DFT (r2SCAN) run on CsK2F3 (P-3m1) finished: formation energy per atom = -2.90 eV atom⁻¹